First-principles data

Q: What does PBE+U give for the lithium silver manganese fluoride Li3AgMn2F12 (P-3)?
A: The volume is 12.1 Å³ per atom.

Task: estimate the DFT-r2SCAN result for the barium tungsten oxide BaW6O18 (P6mm) (biaxially strained by +3% in the (0001) plane).
Answer: density of states within about 0.4 eV of the Fermi level 0.178 states/eV per atom

Task: estimate the DFT-PBEsol result for the ruthenium cobalt silicide RuCoSi2 (P2_1) (biaxially strained by -1% in the (001) plane).
Answer: largest spin moment on one atom 0.423 μB, energy relative to the unstrained cell 2.928 meV/atom and mean in-plane stress, positive in tension -3.506 GPa

Task: estimate the PET-OMat-S (machine-learned potential) result for GeSiSn2 (I2_12_12_1).
Answer: bulk modulus 48 GPa

Task: estimate the PET-OMAD-S (machine-learned potential) result for cubic spinel Ge3N4 ([001] axis strained uniaxially by +3%).
Answer: energy relative to the unstrained cell 7.483 meV/atom and uniaxial stress, positive in tension 8.050 GPa

Task: estimate the DFT-PBE result for Mn2SbP4 (Pnma).
Answer: formation energy -0.11 eV per atom

Q: What does DFT-PBEsol give for GeN4Si2 (P2_1/m)?
A: The hole mass (harmonic mean over directions) is 1.127 m_e.

Q: What does DFT (LDA) give for the Co-Ag compound CoAg (Pm-3m)?
A: The magnetic moment is 0.88 μB per atom.